Simulation summary

CHF$_2$CF$_2$CH$_2$F(g) dissociating to CH$_2$FCF$_2$(g) and CHF$_2$(g), parent molecule: 1,1,2,2,3-pentafluoropropane by ωB97M-V//ωB97X-D3(BJ) (remark: not checked against measurements) → bond dissociation energy at 0 K 3.98 eV
Zn + S dissociation channel of the isolated ZnS molecule by CCSD(T)//ωB97X-D3(BJ) (remark: not checked against measurements) → bond dissociation energy at 0 K 1.41 eV